Calculated properties

Sn3SeTe2 in P-3m1, -2.25% biaxial strain in the (0001) plane
functional: GGA-PBEsol
remark: without LO-TO splitting
top zone-centre optical mode: 146 1/cm